Calculated properties

According to DFT (r2SCAN), RuTa3 (P4/mmm) (partner: MgO(001)) has a Wad on MgO(001) (r2SCAN) of 0.74 J m-2, a wetting ratio on MgO(001) (r2SCAN) of 0.13 and a MgO(001) interface energy σ_int from r2SCAN DFT of 3.26 J m-2.